crystal & symmetry & system & functional & remark & result \\
\hline
bare Rh(111) & - & ordered monolayer of the carboxylic acid C12H25NO2 (R-COOH → RCOO* + ½ H2, R = 11-aminoundecyl), 4.02 molecules per nm², 1 per cell & optB88-vdW on rev-vdW-DF2 geometries & this kind of calculation missed its lab check; such changes were mostly too negative; noisy by about 0.05 eV & overlayer-induced change in work function ΔW -1.22 eV \\
a-Al2O3 between two TaN(001) contacts & - & Ta atom (bonded to 6 N at 2.13 to 2.30 Å; 4.4 Å into the electrode from the electrode's outer plane) in a stack & r²SCAN & one small model of the interface; the stack has a lower, rebuilt form & ground-state net Bader charge on the tantalum atom 1.96 e \\
H-terminated Si(110) (one H per top Si atom) with 7.2 H per nm² replaced by I & - & removal of one surface atom as SiI(g), 1.25 nm² cell & r²SCAN+rVV10 & not checked against measurements; a rebuilt layer, which a real surface needn't reach; an upper bound & ΔE_rem (minimum over sites found, any ligands supplied by the surface) 5.23 eV \\
reaction Mo(CH2CHCH2)Cp(CO)2* → Mo(cyclo[CCHCHCHCH])(CH2CHCH2)(CO)2* + H* on Mo(110) precovered with 11.4 O per nm² & - & 1.75 nm² cell & optB88-vdW//rev-vdW-DF2 & the same calculation in rev-vdW-DF2 missed its lab check on clean surfaces' barriers; the layer has a lower arrangement that the search missed; the layer rearranges into a higher form than its reference, and a lower one may exist & apparent activation energy relative to the gas-phase reactant 0.48 eV \\
a-InGaZnO4 with 6.9 surface OH sites per nm² & - & band of the bend of OH bonded to two Zn (the lower in wavenumber of 2 such; one mode per cell) at the reacting site before the step O-SiH3* + H2O → O-SiH2(OH)* + H2 (earlier: SiH3(NiPr2) binds at O-H and loses NiPr2 as HNiPr2), 1.2 nm² cell & r²SCAN+rVV10 & one small patch, and a learned potential made the glass & relative weight of the specified vibration in the band 72 % \\
a-Ga2O3 & - & Ga atom (with a share of the trapped electrons; neighbours O at 1.88, 1.95 and 1.97 Å; nearest metal Ga at 2.42 Å; 1.38 Å from the defect) at an O vacancy with one H 2.1 Å away (charge -1; as H on metal; the missing O was bonded to 3 Ga; the metals nearest to the vacant site are Ga at 1.4 Å, Ga at 1.6 Å, Ga at 2.2 Å, Ga at 3.2 Å and Ga at 3.6 Å) & HSE06 ΔSCF on r²SCAN geometries & not checked against measurements; a learned potential made the glass; metals trap two of the electrons; without the cell's charged background, about 0.2 eV higher per unit of positive charge & ΔE_B(Ga 2p) with respect to the pristine-film Ga average -0.26 eV \\
NH2NH/Ru(10-15) precovered with dmbd at a density of 1.2 nm⁻² & - & 1.69 nm² cell, dmbd: 2,3-dimethylbutadiene & RPBE//rev-vdW-DF2 & the same calculation in rev-vdW-DF2 missed its lab check on clean surfaces; the clean surface was searched harder than the layer; the clean surface's cell may differ in width & adsorption energy difference from the bare surface (positive if weaker) 0.23 eV \\
GaN(0001) with 75% of the surface Ga atoms terminated by NH2 and 25% by NH3, after replacement of 5.7 NH2/nm² with Br & - & 1.05 nm² cell & HSE06//r²SCAN+rVV10 & a rebuilt layer, which a real surface needn't reach; the polar slab has an unscreened field & E_vac(modified) − E_vac(unmodified), each relative to the potential deep in the slab 1.81 eV \\
zircon-type HfSiO4 & - & La–H complex (La_Hf–H_i), charge +2, spin 1, about C1 symmetry, nucleus: La with 8 O at 2.33 to 2.47 Å and 1 H at 2.65 Å, part of the defect, 4.78 Å from the atom with the most spin & DD-PBE0 on HSE06 geometries & the defect's images may have set the spin's place & atomic spin population (Voronoi partitioning) 0.007 electrons \\
Ru2Al3 & I4/mmm & vacancy-assisted Ir migration, on Ru's site, paired with a vacancy of Ru & optB86b-vdW on r²SCAN geometries & not checked against measurements; activation energies built on it missed their lab check & migration energy in the (001) plane 3.35 eV; upper-bound activation energy for migration in three dimensions 6.56 eV; highest saddle-point energy for solute jumps, relative to the most stable solute–vacancy pair 3.35 eV \\
Hf–N bond cleavage in Hf(OH)3-NH2 (a cluster model of an oxidized hafnium nitride surface) by HCl in aqueous solution & - & 3 further explicit waters, etchant at 1 mol/L, its parts already together, a path on which the metal first binds the new group & LC-ωPBE-D3(BJ)/SMD//B3LYP-D4 & this method missed its lab check; includes the metal's uptake of water; the metal may hold too few waters & G(reactant complex) − G(separated reactants) at 25 °C -162.3 kJ mol⁻¹; first transition-state free energy referenced to the reactants at infinite separation (hafnium–chlorine bond formation, 25 °C) -118.1 kJ mol⁻¹; relative Gibbs energy ΔG of the intermediate (bond uncleaved, incoming non-water group bound to the metal, 25 °C, separated reactants as zero) -160.1 kJ mol⁻¹; free energy of the second transition state (Hf–N bond breaking and hydrogen transfer) with respect to the isolated reactants at 25 °C -98.7 kJ mol⁻¹; product-complex free energy at 25 °C, referenced to the free reactants -157.1 kJ mol⁻¹ \\
cluster of 4 Co atoms on α-cristobalite SiO2(101) terminated by 2.4 OSi(CH3)3 and 2.4 OH groups per square nanometer & - & lowest flat-lying form & r²SCAN+rVV10 & may include a change of the surface itself; an atom lies within the surface; the flat form isn't level & minimum intra-cluster Co-Co bond length 2.24 Å; nearest-neighbor distance to a surface H atom 1.79 Å; cluster net charge from Bader analysis 0.26 e; net spin magnetization of the cluster by Hirshfeld partitioning 7.9 Bohr magnetons; E_adh (vs. isolated cluster at its as-adsorbed geometry, positive if bound) 1.56 eV \\
individual Mo adatom at the Os(0001) B-step with triangular microfacets & - & - & transition-state theory on r²SCAN+rVV10 & this method missed its lab check on barriers & on-terrace surface-diffusion hopping rate per path at 25 °C 11 s⁻¹; on-terrace surface-diffusion hopping rate per path at 100 °C 2200 s⁻¹; on-terrace surface-diffusion hopping rate per path at 250 °C 930000 s⁻¹; on-terrace surface-diffusion hopping rate per path at 400 °C 2.7e+07 s⁻¹ \\
H-covered Ge(001)-2×1 & - & reaction SnCl4(g) + H* → SnCl3* + HCl(g) (exchange with a surface group; the two bonds swap partners) at a surface Ge atom, 2.56 nm² cell & HSE06-D3(BJ)//r²SCAN+rVV10 & not checked against measurements & reactant adsorption energy (negative if bound) -0.64 eV; reaction energy from separated reactants to separated products -0.86 eV \\
anatase (TiO2) & - & substitutional Bi impurity at the Ti site (Bi_Ti), net spin 1 μB at charge 0 and 0 μB at charge -1 & r²SCAN & one charge is never the lowest (negative U); the host also self-traps holes; such values missed their lab check & FWHM at 0 K of the luminescence from hole capture by a centre of charge -1 0.51 eV \\
saturated AlN(10-10) with one Al–NH2 bond per topmost Al and one N–H bond per topmost N & - & band of the antisymmetric N-H stretch of weakly hydrogen-bonded NH2 bonded to Al (2 modes per cell) at the reacting site after the step N-H* + N-Hf(NH2)3* → (N)2Hf(NH2)2* + NH3 (earlier: HfCl4 binds at N-H and loses Cl as HCl, then NH3 replaces the grafted group's Cl with NH2, releasing HCl (three times)), 0.9 nm² cell & rev-vdW-DF2 & the product may have lower forms & harmonic freq. (intensity-weighted avg.) 3481 cm⁻¹ \\